DFT results

At the SevenNet-l3i5 (machine-learned potential) level, the (111) surface of Cu3Sn (Pm-3m) (4.4 Å film) shows a surface energy per unit area of 0.70 J/m².
According to r2SCAN+SOC, the Ti2TaGe (110) surface (No. 123) (d_slab = 4.7 Å) has a surface energy per unit area of 1.94 J/m².
According to HSE06 hybrid DFT, the La2Sc3 (11-20) surface (No. 166) (d_slab = 5.1 Å) (remark: doubtful: it includes the strain energy of another functional's geometry) has a surface energy per unit area of 1.03 J/m².
At the GGA-PBEsol level, the PbVO3Cl (001) surface (No. 62) (d_slab = 3.6 Å) shows a surface energy per unit area of 0.25 J/m².